Computed values

Within harmonic transition-state theory on r²SCAN+rVV10//rev-vdW-DF2, the reaction CO* → C* + O* on Al/Ni-terminated NiAl(110) precovered with 8.5 CO per nm² (0.94 nm² cell) (remark: the same calculation in rev-vdW-DF2 missed its lab check on clean surfaces' barriers; the surface itself rearranges; the barrier may be too high, as the path starts above the reactants' lowest state; the saddle has no imaginary mode on a rigid slab; the saddle is mainly another motion than the bond's breaking) is found to have a log10 of the backward rate constant in s⁻¹ (300 °C, per site at unit coverages) of -4.2.

The etch step H2O2(g) → H2O (near the surface, with no covalent bond to it) + O (on a further Si and a further Si), with the surface's Si-Si parted (the first reaction of H2O2 near the Si-Ge back bond of (*Ge)2(*SiH)SiH; Ge in place of two of the site's Si neighbours) on Si(100)-(2×1) surface with every surface dimer terminated by one H per atom (in-plane supercell area: 1.18 nm2) was studied in r²SCAN+rVV10 (remark: not checked against measurements), where its adsorption energy before reaction (negative if bound) equals -0.30 eV and its reaction energy (from the separated reactants to the product) equals -4.94 eV.

Within DFT (r2SCAN), Ge-doped, O-deficient polar orthorhombic Pca2_1 Hf0.5Zr0.5O2 with Ge on 3.12% of cation sites and uncompensated vacancies on 3.12% of O sites (fully relaxed Zr16Hf15GeO62 supercell, one special quasi-random structure) (remark: not checked against measurements) is found to have a lattice constant a of 5.275 Å, a lattice constant b of 5.046 Å and a lattice constant c of 5.090 Å.

Within scalar-relativistic r²SCAN, a two-atom system of uncharged P and As in free space (lowest-energy electronic solution found, vs. two non-interacting atoms) (remark: not checked against measurements) is found to have an interaction energy (1.1 Å apart) of 52.67 eV, an interaction energy (1.2 Å apart) of 33.26 eV, an interaction energy (1.3 Å apart) of 19.72 eV, an interaction energy (1.4 Å apart) of 10.42 eV, an interaction energy (1.5 Å apart) of 4.228 eV and an interaction energy (1.6 Å apart) of 0.254 eV.

Within DD-r²SCAN + one-dimensional multiphonon theory with HSE06 coupling, a Re atom occupying a Hf lattice site in monoclinic hafnium dioxide (spin-polarized, total moment 3 μB at charge state -2 and 2 μB at charge state -3, not the lowest-energy structure but a metastable one at charge state -3) (remark: one charge is never the lowest (negative U); the spin is unsure; depends on where the coupling is taken; such values missed their lab check badly, and real capture can be far faster) is found to have a direct multiphonon capture cross-section at 300 K (electron capture at charge -2) of 3.9e-20 cm².

Within LAK on r²SCAN geometries, an O atom (bonded to 3 In; 3.00 Å from the defect) at interstitial H (charge +1; as a hydroxyl; nearest metals In at 2.6 Å, In at 2.7 Å, Ga at 2.8 Å, In at 2.8 Å and Ga at 2.9 Å) in amorphous InGaO_x (In/Ga = 1/1) (remark: such values missed their lab check; a learned potential made the glass) is found to have a quadrupole coupling C_Q of ¹⁷O of 3.94 MHz.

P on F's site in CaF2 (Fm-3m) was studied in DD-RSH-CAM (remark: the carriers may be the host's own; a charge may not be stable), where its highest stable charge equals 6 e.

A surface Ru atom (bonded to H, O and 9 Ru; 1.1 Å below the adsorbate-free surface's top heavy atom; one of 4 alike) beside the adsorbed product of the step H2 → H* + H* (H2 dissociates at a bond to H) on Ru(0001), with a quarter layer of O in hcp hollows (2×2) (coverage 0.99 per nm²) was studied in r²SCAN ΔSCF on r²SCAN+rVV10 geometries (remark: the product may have lower forms), where its core-level Ru 3d5/2 binding energy (from the Fermi level, calibrated to one measured line) equals 280.09 eV, its core-level Ru 3d5/2 binding-energy shift (relative to the substrate's own line) equals 0.10 eV, its initial-state part of the Ru 3d5/2 shift (relative to the substrate's own line) equals 0.16 eV and its final-state (screening) part of the Ru 3d5/2 shift (relative to the substrate's own line) equals -0.06 eV.

Within scalar-relativistic LDA, a two-atom system of uncharged Zn and Ag in free space (lowest-energy electronic solution found, vs. two non-interacting atoms) (remark: not checked against measurements) is found to have an interaction energy (2.2 Å apart) of -0.729 eV and an interaction energy (2.4 Å apart) of -0.933 eV.

Within RPBE//r²SCAN+rVV10, the reaction Ni(OiPr)2* → Ni vacancy + Ni(OiPr)2(g) at a top Ni atom (originally bonded to 5 Cl) on NiCl2(10-14) (in-plane supercell area: 1.44 nm2) (remark: not checked against measurements) is found to have a desorption energy of the etch product of 0.11 eV.

Within r²SCAN+rVV10, a C atom (bonded to 3 H and N; one of 6 alike) of intact adsorbed In(NMe2)3 on bare, unpassivated amorphous InGaZnO4 (areal coverage of 0.86 per square nanometer) (remark: one small patch, and a learned potential made the glass) is found to have a shortest bond length C-H of 1.09 Å, a longest bond length C-H of 1.10 Å, a bond length C-N of 1.47 Å and a height above the adsorbate-free surface's top heavy atom of 0.9 Å.

The reaction MoOCl4 → MoOCl3* + Cl* at a full inhibitor layer of aniline (bound by aniline → C6H6N* + ½ H2; 2.6 per nm²), less one molecule per cell, on bare Mo(110) (1.54 nm² cell) was studied in r²SCAN+rVV10 (remark: not checked against measurements), where its transition-state energy (relative to the separated reactants) equals -5.98 eV, its activation barrier (from the adsorbed state) equals 0.18 eV and its reaction energy (from the separated reactants to the adsorbed products) equals -6.47 eV.

Within r²SCAN+rVV10, single Cu atom on freestanding monolayer h-BN with a tetravacancy (one B and its three nearest neighbours missing) (relaxed adsorption geometry) is found to have a Bader charge of Cu of 0.20 e, a Hirshfeld moment of Cu of 0.14 μB, a net spin moment of 1 μB and a shortest Cu-B distance of 2.04 Å.

cerium-doped o-HfO2 (Pbcn), dopant content 6.25% of cation sites (epitaxial constraint: polar phase (111), biaxial strain +3%, orientation of lowest energy for this phase, 1 SQS, Hf30Ce2O64) was studied in HSE06 on r²SCAN+rVV10 geometries (remark: not checked against measurements), where its highest filled level relative to the polar Pca21 film's (aligned at the anions) equals -0.26 eV and its lowest empty level relative to the polar Pca21 film's (aligned at the anions) equals 0.01 eV.

Within transition-state theory on HSE06-D3(BJ)//r²SCAN+rVV10, the reaction N (adatom) + As (top layer) → N (top layer) + As (adatom) (an adatom's exchange into the top layer) on clean Si(001)-2×1, with its top layer of As (2.36 nm² cell) (remark: not checked against measurements) is found to have a log10 of the rate constant of crossing the barrier in s⁻¹ (from an intermediate, 400 °C) of 7.5, a log10 of the rate constant of crossing the barrier in s⁻¹ (from an intermediate, 600 °C) of 8.7, a log10 of the rate constant of crossing the barrier in s⁻¹ (from an intermediate, 800 °C) of 9.4 and a log10 of the rate constant of crossing the barrier in s⁻¹ (from an intermediate, 1000 °C) of 9.9.

Within r²SCAN+rVV10, zinc blende Al0.83Sc0.17N with La on 2.08% of the cation sites (stress-free, one quasi-random Al39Sc8LaN48 cell) is found to have an effective coordination number of Al of 4.0, a mean bond length of Al of 1.905 Å, an effective coordination number of Sc of 4.0, a mean bond length of Sc of 2.064 Å, an effective coordination number of La of 4.0 and a mean bond length of La of 2.292 Å.

Within DFT (r2SCAN), H_i in a-In-Ga-Zn-O (In:Ga:Zn = 1:1:2) (defect charge -1, H bridging Ga and Zn at 1.58 and 2.09 Å respectively, H to nearest O 2.68 Å) (remark: a learned potential made the glass; this method's wavenumbers just missed their lab check) is found to have a highest harmonic wavenumber of H of 1760 cm-1 and a Bader charge of H of -0.42 e.

Within HISS, a Sn atom occupying a Si lattice site in disilicon dinitride oxide (Cmc2_1) (net magnetization 1 μB (q = -1), 0 μB (q = -2)) (remark: one charge is never the lowest (negative U); such values missed their lab check) is found to have a vertical emission energy if radiative (electron capture at charge -1) of 0.29 eV, a vertical photoionization energy (electron release from charge -2) of 4.65 eV, a vertical emission energy if radiative (hole capture at charge -2) of 2.78 eV and a vertical photoionization energy (hole release from charge -1) of 7.14 eV.

Within transition-state theory on optB88-vdW//r²SCAN+rVV10, bis(cyclopentadienyl)dimethylhafnium adsorbed on a full inhibitor layer of bis(dimethylamino)dimethylsilane (bound by SiMe2(NMe2)2 → SiC4H12N* + C2H6N*; 1.3 per nm²) on clean W(110) (1.48 nm² periodic slab model) (remark: not checked against measurements; with estimated vibrations) is found to have a Arrhenius activation energy of molecular desorption (250 °C) of 0.77 eV, a log10 of the rate constant of molecular desorption in s⁻¹ (150 °C) of 8.6, a log10 of the rate constant of molecular desorption in s⁻¹ (250 °C) of 10.3 and a log10 of the rate constant of molecular desorption in s⁻¹ (350 °C) of 11.5.

the gas-phase dissociative ionization e⁻ + Te(iPr)F → TeF + iPr⁺ + 2 e⁻ was studied in r²SCAN-D4//ωB97X-D3(BJ) (remark: not checked against measurements), where its thermochemical threshold energy at 0 K equals 9.38 eV.

The band of the Al-N stretch of NH2 bonded to Al (mixed with the motion of the slab's own bonds; the lower in wavenumber of 2 such; 2 modes per cell) at the reacting site before the step N-H* + MoO2Cl2 → N-MoO2Cl* + HCl on AlN(10-10) surface with each top-layer Al capped by one NH2 and each top-layer N by one H (slab model with a cell area of 0.9 nm²) was studied in DFT (PBEsol), where its harmonic wavenumber (intensity-weighted mean) equals 693 cm-1.

Within r²SCAN+rVV10, a free-standing rock-salt (Fm-3m) MgO(100) slab with 8 cation layers (2×2 cell, with 2 × (O replaced by 2 F) on each face per 35 Å² cell) (remark: not checked against measurements; the k-mesh can miss a band edge) is found to have an electron affinity (from the bulk band edge, mean of both faces) of 0.76 eV.

Within r²SCAN+rVV10, the reaction Si-N + HF → Si-F + H-N of one molecule with one Si-N bond in glassy Si4O5N2 (at one 1.73 Å bond picked as typical, with the attacked Si bonded to 2 O and 2 N, and the leaving N to 3 Si at angles of 131° and 131° to the bond, with the molecule beside it, before it reacts) (remark: a learned potential made the glass) is found to have a distance from the attacked Si to the leaving N of 1.72 Å, a distance from the attacked Si to the molecule's F of 3.48 Å, a distance from the molecule's F to the transferred H of 0.96 Å and a distance from the leaving N to the transferred H of 3.63 Å.

Within transition-state theory on rev-vdW-DF2//r²SCAN+rVV10 (no better than guessing on published processes), the initial uptake of tetrakis(tert-butoxo)hafnium after the inhibitor bis(dimethylamino)dimethylsilane (100 Pa; a layer with a one-molecule gap in each cell wherever it stays) on bare W(110) vs. amorphous Si3N4 (4.3 nm⁻² NH2, 4.3 nm⁻² NH) (precursor gas at 10 Pa) (remark: this method missed its lab check on sticking probabilities; first steps on ideal surfaces, not a film's selectivity; one patch of a glass that a learned potential made; the slab has a lower form; this approach missed its lab check on selectivity; uptake on W(110) is rough) is found to have a log10 of the uptake rate on W(110) over that on Si3N4 (150 °C) of -6.9, a log10 of the uptake rate on W(110) over that on Si3N4 (250 °C) of -5.6 and a log10 of the uptake rate on W(110) over that on Si3N4 (350 °C) of -4.8.

The surface step with line direction [001] on the (110) plane of tantalum metal (Im-3m) (no reconstruction, monolayer-high) was studied in DFT (PBEsol) (remark: not checked against measurements; not resolved from the numerical error), where its step-step repulsion coefficient A (in an energy per length of A/w² for terraces of width w) equals 303 meV Å.

Within a mean-field microkinetic model on RPBE//rev-vdW-DF2 (worse than guessing on published processes), thermal ALD of TiSi2 on Si-terminated C49-TiSi2(021) (axes a < c < b) from Ti(N(CH3)2)4, then SiCl4, then H2 (doses: 10 Pa for 2 s then 100 Pa for 10 s then 100 Pa for 10 s, with 5 s purges) (remark: this model missed its lab check; the model has no sink for the precursor's carbon, so any that stays limits growth; no growth of TiSi2; that may be false, as this functional puts deposition too far uphill) is found to have a net Si growth per cycle (400 °C) of 0.00 atoms/nm² and a net Ti growth per cycle (400 °C) of 0.00 atoms/nm².

interstitial F in the subsurface of Al/Rh-terminated RhAl(110) (1.3 F atoms/nm², lowest-energy site 2.15–4.3 Å below the surface) was studied in BEEF-vdW on rescaled rev-vdW-DF2 geometries (remark: the same calculation in rev-vdW-DF2 missed its lab check on pure metals; reference state: has an imaginary mode, so a lower structure may lie near), where its energy relative to F on the surface equals 4.60 eV.

tetragonal (P42/nmc) Hf0.5Zr0.5O2 co-doped with 6.25 at.% La and 6.25 at.% Ta (cation basis) (epitaxial constraint: polar phase (001), biaxial strain 0%, orientation of lowest energy for this phase, 1 SQS, Hf14Zr14La2Ta2O64) was studied in r²SCAN+rVV10 (remark: not checked against measurements; the tetragonal cell is distorted, and is tetragonal only on average), where its shortest edge of the pseudocubic cell equals 5.079 Å, its middle edge of the pseudocubic cell equals 5.107 Å and its longest edge of the pseudocubic cell equals 5.272 Å.

O-deficient, Be-doped monoclinic Hf0.5Zr0.5O2 (P21/c), 9.38% of cation sites holding Be and 4.69% of O sites empty for charge neutrality (fully relaxed Zr15Hf14Be3O61 supercell, one special quasi-random structure) was studied in r²SCAN+rVV10, where its effective coordination number of Be equals 3.0, its mean bond length of Be equals 1.553 Å, its effective coordination number of Hf equals 6.4, its mean bond length of Hf equals 2.111 Å, its effective coordination number of Zr equals 6.6 and its mean bond length of Zr equals 2.137 Å.

Y on Ti's site in anatase TiO2 (I41/amd) was studied in r²SCAN with HSE06 band edges (remark: a further charge may be stable; this method missed its lab check), where its only stable charge equals -1 e.

A Rh atom occupying a Zn lattice site in wurtzite zinc(II) oxide (P6_3mc) (net magnetization 1 μB (q = +2), 2 μB (q = +1)) was studied in hybrid DFT (HSE06), where its mass-weighted displacement ΔQ between the charge states (+2/+1) equals 2.50 amu^½ Å and its largest displacement of an atom between the charge states (+2/+1) equals 0.23 Å.

Within scalar-relativistic r²SCAN, a two-atom system of uncharged Tc and Ir in free space (lowest of the calculated electronic states) is found to have a highest occupied orbital energy (1.4 Å apart) of -3.78 eV, a highest occupied orbital energy (1.5 Å apart) of -3.85 eV, a highest occupied orbital energy (1.6 Å apart) of -3.94 eV, a highest occupied orbital energy (1.8 Å apart) of -4.13 eV and a highest occupied orbital energy (2 Å apart) of -4.51 eV.